| Crystal | Space group | Method | E_f [eV atom⁻¹] |
|---|---|---|---|
| Li2MgSiO4 | Pc | r2SCAN meta-GGA | -2.8 |
| Ta3Co3C | Fd-3m | r2SCAN meta-GGA | -0.3 |